{"formula": "Ru(C2H4)(ads) on Ru(0001)", "xc": "rev-vdW-DF2", "shortest bond from adsorbate Ru to surface Ru [Å]": 2.37, "shortest bond from adsorbate C to surface Ru [Å]": 2.17, "Ru-C bond length within the adsorbate [Å]": 2.08, "longest C-H bond length within the adsorbate [Å]": 1.14, "C-C bond length within the adsorbate [Å]": 1.51}